DFT results

rhombohedral ordered Sn0.5Ge0.25Si0.25(11-20) (R3m), 8.6 Å thick hydrogen-passivated film
functional: DFT (LDA)
calculated direct band gap: 1.163 eV

orthorhombic ordered Hf0.5Ti0.5O2(010) (P2_12_12), 7.6-Å-thick slab
functional: DFT-PBE
calculated direct band gap: 2.625 eV

rhombohedral InGaPAs(11-20) (R3m), 8.1-Å-thick slab
functional: hybrid DFT (HSE06)
calculated direct band gap: 2.121 eV

hexagonal ordered In0.5Ga0.5Se (P6_3mc), sheet, 1L
functional: DFT (LDA)
calculated direct band gap: 1.474 eV

monoclinic SnPt2S2Se4 (C2)
functional: r2SCAN+D3(BJ)
calculated direct band gap: 0.973 eV

SnGeO4 (Cmmm), (010) surface, 13.1 Å film
functional: HSE06@PBE
calculated direct band gap: 2.591 eV

orthorhombic Ga2AlP2As(010) (Imm2), 7.8-Å-thick slab
functional: PBE0@PBE
calculated direct band gap: 3.072 eV

thortveitite (Sc2Si2O7), (110) surface plane, 10.2-Å-thick slab
functional: DFT-PBE
calculated direct band gap: 4.130 eV